Simulation summary

## Al$_2$GaInN$_6$Sc$_2$ (space group Pm, monoclinic)
DFT (PBEsol) results
G$_H$: 133.6 GPa
modulus of elasticity (Hill average): 333.2 GPa
highest Γ-point phonon frequency of the simulation cell: 690.0 cm^-1
mixing energy relative to Sc$_2$InGa$_3$N$_6$ and Sc$_2$InAl$_3$N$_6$ in the Pm structure: 8.972 meV atom⁻¹
ν (Hill average): 0.247
speed of sound (longitudinal, polycrystalline): 8.414 km s⁻¹

## CdMg5S4Te2 (space group P3m1)
SevenNet-0 (machine-learned potential) results
G$_H$: 15.69 GPa
modulus of elasticity (Hill average): 42.08 GPa
second-order elastic constant C$_{11}$: 69.00 GPa
second-order elastic constant C$_{12}$: 35.92 GPa
second-order elastic constant C$_{13}$: 30.50 GPa
second-order elastic constant C$_{33}$: 64.93 GPa

## Mn$_2$MoSi (space group Fm$\bar{3}$m, cubic)
PET-OMAD-S (machine-learned potential) results
G$_H$: 110.4 GPa
modulus of elasticity (Hill average): 290.9 GPa
second-order elastic constant C$_{11}$: 409.6 GPa
second-order elastic constant C$_{12}$: 192.5 GPa
second-order elastic constant C$_{44}$: 111.7 GPa
ν (Hill average): 0.317

## KVOBr3Cl (space group P1)
rVV10 results
G$_H$: 10.53 GPa
modulus of elasticity (Hill average): 26.32 GPa
ν (Hill average): 0.249
speed of sound (longitudinal, polycrystalline): 2.964 km s⁻¹
polycrystalline shear wave velocity: 1.713 km s⁻¹

## Cu$_4$InLa (space group F$\bar{4}$3m, cubic)
vdW-DF3-opt1 results
G$_H$: 40.02 GPa
modulus of elasticity (Hill average): 106.6 GPa
second-order elastic constant C$_{11}$: 146.3 GPa
second-order elastic constant C$_{12}$: 85.33 GPa
second-order elastic constant C$_{44}$: 48.00 GPa
ν (Hill average): 0.332

## Ge$_2$O$_9$Si$_2$Sn (space group C2, monoclinic)
HISS results
G$_H$: 52.87 GPa
modulus of elasticity (Hill average): 137.5 GPa
highest Γ-point phonon frequency of the simulation cell: 1125 cm^-1
mixing energy relative to SnGe$_4$O$_9$ and SnSi$_4$O$_9$ in the C2 structure: -14.67 meV atom⁻¹
ν (Hill average): 0.300
speed of sound (longitudinal, polycrystalline): 6.324 km s⁻¹

## C$_3$OZr$_4$ (space group Pm$\bar{3}$m, cubic)
MACE-MPA-0 (machine-learned potential) results
G$_H$: 155.3 GPa
modulus of elasticity (Hill average): 388.8 GPa
highest Γ-point phonon frequency of the simulation cell: 519.1 cm^-1
ν (Hill average): 0.252
speed of sound (longitudinal, polycrystalline): 8.348 km s⁻¹
polycrystalline shear wave velocity: 4.809 km s⁻¹

## Ag$_2$PbSe$_2$ (space group P$\bar{3}$m1, trigonal)
PET-OMAD-S (machine-learned potential) results
G$_H$: 16.85 GPa
modulus of elasticity (Hill average): 46.12 GPa
second-order elastic constant C$_{11}$: 80.01 GPa
second-order elastic constant C$_{12}$: 47.67 GPa
second-order elastic constant C$_{13}$: 47.02 GPa
second-order elastic constant C$_{33}$: 82.04 GPa

## As$_4$BeGe$_2$Mg (space group I$\bar{4}$, tetragonal)
MACE-MPA-0 (machine-learned potential) results
G$_H$: 28.38 GPa
modulus of elasticity (Hill average): 74.36 GPa
second-order elastic constant C$_{11}$: 90.21 GPa
second-order elastic constant C$_{12}$: 52.74 GPa
second-order elastic constant C$_{13}$: 52.60 GPa
second-order elastic constant C$_{33}$: 90.60 GPa

## AgGaGeSe$_4$ (space group I$\bar{4}$, tetragonal)
PET-OMat-S (machine-learned potential) results
G$_H$: 17.09 GPa
modulus of elasticity (Hill average): 43.01 GPa
second-order elastic constant C$_{11}$: 43.43 GPa
second-order elastic constant C$_{12}$: 19.04 GPa
second-order elastic constant C$_{13}$: 24.40 GPa
second-order elastic constant C$_{33}$: 45.73 GPa

## Cr$_3$S$_6$V (space group R$\bar{3}$, rhombohedral)
DFT (PBEsol) results
remark: not the ground state
G$_H$: 56.23 GPa
modulus of elasticity (Hill average): 136.2 GPa
second-order elastic constant C$_{11}$: 156.3 GPa
second-order elastic constant C$_{12}$: 48.15 GPa
second-order elastic constant C$_{13}$: 44.92 GPa
second-order elastic constant C$_{33}$: 124.5 GPa

## Al$_3$InP$_2$Sb$_2$ (space group P3m1, trigonal)
PET-OMat-S (machine-learned potential) results
G$_H$: 29.10 GPa
modulus of elasticity (Hill average): 74.52 GPa
second-order elastic constant C$_{11}$: 98.56 GPa
second-order elastic constant C$_{12}$: 39.74 GPa
second-order elastic constant C$_{13}$: 27.86 GPa
second-order elastic constant C$_{33}$: 121.1 GPa

## Sc4BiTe4 (space group C2/m)
PET-MAD-S 1.6 (machine-learned potential) results
G$_H$: 30.53 GPa
modulus of elasticity (Hill average): 74.03 GPa
ν (Hill average): 0.212
speed of sound (longitudinal, polycrystalline): 3.795 km s⁻¹
polycrystalline shear wave velocity: 2.294 km s⁻¹
elastic Debye temperature θ$_D$: 246.9 K

## Hf$_3$InIr$_6$Mg$_2$ (space group Immm, orthorhombic)
PET-OMat-S (machine-learned potential) results
G$_H$: 81.38 GPa
modulus of elasticity (Hill average): 213.0 GPa
highest Γ-point phonon frequency of the simulation cell: 305.7 cm^-1
mixing energy relative to MgHfIr$_2$ and InHfIr$_2$ in the Fm$\bar{3}$m structure: 12.18 meV atom⁻¹
ν (Hill average): 0.309
speed of sound (longitudinal, polycrystalline): 4.366 km s⁻¹

## GePt$_2$SnZr$_2$ (space group R3m, rhombohedral)
PET-MAD-S 1.6 (machine-learned potential) results
G$_H$: 53.01 GPa
modulus of elasticity (Hill average): 140.5 GPa
second-order elastic constant C$_{11}$: 209.7 GPa
second-order elastic constant C$_{12}$: 99.20 GPa
second-order elastic constant C$_{13}$: 92.72 GPa
second-order elastic constant C$_{33}$: 217.6 GPa

## N$_6$ScY$_5$ (space group C2/m, monoclinic)
DFT (PBEsol) results
G$_H$: 131.3 GPa
modulus of elasticity (Hill average): 315.3 GPa
ν (Hill average): 0.201
speed of sound (longitudinal, polycrystalline): 7.811 km s⁻¹
polycrystalline shear wave velocity: 4.778 km s⁻¹
elastic Debye temperature θ$_D$: 654.8 K

## BeHg$_4$Se$_5$TeZn (space group Cm, monoclinic)
DFT (PBEsol) results
G$_H$: 18.77 GPa
modulus of elasticity (Hill average): 50.46 GPa
highest Γ-point phonon frequency of the simulation cell: 444.2 cm^-1
mixing energy relative to Be$_2$Hg$_4$TeSe$_5$ and Zn$_2$Hg$_4$TeSe$_5$ in the Cm structure: 8.049 meV atom⁻¹
ν (Hill average): 0.344
speed of sound (longitudinal, polycrystalline): 3.266 km s⁻¹

## AsTa$_3$ (space group Pm$\bar{3}$n, cubic)
MACE-MPA-0 (machine-learned potential) results
G$_H$: 76.70 GPa
modulus of elasticity (Hill average): 211.7 GPa
second-order elastic constant C$_{11}$: 411.1 GPa
second-order elastic constant C$_{12}$: 235.2 GPa
second-order elastic constant C$_{44}$: 70.00 GPa
ν (Hill average): 0.380

## Cd5ZnS4Te2 (space group Cm)
PET-MAD-S 1.6+D3(BJ) (machine-learned potential) results
G$_H$: 15.97 GPa
modulus of elasticity (Hill average): 43.69 GPa
highest Γ-point phonon frequency of the simulation cell: 303.6 cm^-1
ν (Hill average): 0.368
speed of sound (longitudinal, polycrystalline): 3.830 km s⁻¹
polycrystalline shear wave velocity: 1.751 km s⁻¹

## GaMoRh$_6$ (space group P4/mmm, tetragonal)
PET-OMAD-S (machine-learned potential) results
G$_H$: 133.5 GPa
modulus of elasticity (Hill average): 340.1 GPa
second-order elastic constant C$_{11}$: 450.0 GPa
second-order elastic constant C$_{12}$: 112.3 GPa
second-order elastic constant C$_{13}$: 187.2 GPa
second-order elastic constant C$_{33}$: 385.9 GPa

## Cl$_6$CsInKSc (space group R3, rhombohedral)
DFT (PBEsol) results
G$_H$: 4.95 GPa
modulus of elasticity (Hill average): 13.62 GPa
highest Γ-point phonon frequency of the simulation cell: 272.9 cm^-1
mixing energy relative to Cs$_2$ScInCl$_6$ and K$_2$ScInCl$_6$ in the R$\bar{3}$ structure: 4.468 meV atom⁻¹
ν (Hill average): 0.375
speed of sound (longitudinal, polycrystalline): 2.913 km s⁻¹

## KLaO$_6$Sn$_2$ (space group C2/m, monoclinic)
DFT (PBEsol) results
G$_H$: 31.96 GPa
modulus of elasticity (Hill average): 85.55 GPa
ν (Hill average): 0.338
speed of sound (longitudinal, polycrystalline): 5.349 km s⁻¹
polycrystalline shear wave velocity: 2.644 km s⁻¹

## LaTi2PdRh (space group I4mm)
MACE-MPA-0 (machine-learned potential) results
G$_H$: 21.11 GPa
modulus of elasticity (Hill average): 59.32 GPa
second-order elastic constant C$_{11}$: 131.2 GPa
second-order elastic constant C$_{12}$: 80.77 GPa
second-order elastic constant C$_{13}$: 95.14 GPa
second-order elastic constant C$_{33}$: 138.2 GPa

## Al$_4$As$_3$In$_2$N$_3$ (space group P3m1, trigonal)
PET-MAD-S 1.6 (machine-learned potential) results
G$_H$: 39.36 GPa
modulus of elasticity (Hill average): 103.6 GPa
second-order elastic constant C$_{11}$: 132.4 GPa
second-order elastic constant C$_{12}$: 60.29 GPa
second-order elastic constant C$_{13}$: 68.93 GPa
second-order elastic constant C$_{33}$: 205.3 GPa

## S$_2$Se$_3$TeZn$_6$ (space group P3m1, trigonal)
PET-OMat-S (machine-learned potential) results
G$_H$: 25.60 GPa
modulus of elasticity (Hill average): 66.60 GPa
second-order elastic constant C$_{11}$: 91.05 GPa
second-order elastic constant C$_{12}$: 40.89 GPa
second-order elastic constant C$_{13}$: 31.84 GPa
second-order elastic constant C$_{33}$: 110.4 GPa

## B$_2$NP (space group I$\bar{4}$2d, tetragonal)
PET-MAD-S 1.6 (machine-learned potential) results
G$_H$: 222.8 GPa
modulus of elasticity (Hill average): 509.3 GPa
second-order elastic constant C$_{11}$: 497.2 GPa
second-order elastic constant C$_{12}$: 107.1 GPa
second-order elastic constant C$_{13}$: 118.5 GPa
second-order elastic constant C$_{33}$: 458.6 GPa

## Ba$_2$CaGeTe$_4$ (space group P2/m, monoclinic)
SevenNet-l3i5 (machine-learned potential) results
G$_H$: 16.94 GPa
modulus of elasticity (Hill average): 43.04 GPa
ν (Hill average): 0.270
speed of sound (longitudinal, polycrystalline): 3.268 km s⁻¹
polycrystalline shear wave velocity: 1.834 km s⁻¹
elastic Debye temperature θ$_D$: 182.4 K

## Ag$_2$At$_6$AuLi$_3$ (space group P31m, trigonal)
PET-MAD-S 1.6 (machine-learned potential) results
G$_H$: 2.22 GPa
modulus of elasticity (Hill average): 6.40 GPa
highest Γ-point phonon frequency of the simulation cell: 264.9 cm^-1
mixing energy relative to LiAgAt$_2$ and LiAuAt$_2$ in the P3m1 structure: -0.931 meV atom⁻¹
ν (Hill average): 0.444
speed of sound (longitudinal, polycrystalline): 1.882 km s⁻¹

## MoNbTa$_2$ (space group F$\bar{4}$3m, cubic)
PET-OMAD-S (machine-learned potential) results
G$_H$: 36.67 GPa
modulus of elasticity (Hill average): 103.2 GPa
second-order elastic constant C$_{11}$: 242.0 GPa
second-order elastic constant C$_{12}$: 158.8 GPa
second-order elastic constant C$_{44}$: 33.74 GPa
ν (Hill average): 0.408

## In2GaAuO6 (space group P-1)
DFT (PBEsol) results
G$_H$: 66.20 GPa
modulus of elasticity (Hill average): 175.6 GPa
ν (Hill average): 0.327
speed of sound (longitudinal, polycrystalline): 5.500 km s⁻¹
polycrystalline shear wave velocity: 2.791 km s⁻¹

## As$_2$HfRh$_2$Zr (space group R3m, rhombohedral)
PET-MAD-S 1.6+D3(BJ) (machine-learned potential) results
G$_H$: 57.59 GPa
modulus of elasticity (Hill average): 153.9 GPa
second-order elastic constant C$_{11}$: 243.0 GPa
second-order elastic constant C$_{12}$: 119.7 GPa
second-order elastic constant C$_{13}$: 107.8 GPa
second-order elastic constant C$_{33}$: 250.7 GPa

## OS$_2$Sr$_3$ (space group P$\bar{3}$m1, trigonal)
SevenNet-l3i5 (machine-learned potential) results
G$_H$: 30.66 GPa
modulus of elasticity (Hill average): 77.65 GPa
second-order elastic constant C$_{11}$: 89.72 GPa
second-order elastic constant C$_{12}$: 41.81 GPa
second-order elastic constant C$_{13}$: 35.21 GPa
second-order elastic constant C$_{33}$: 94.24 GPa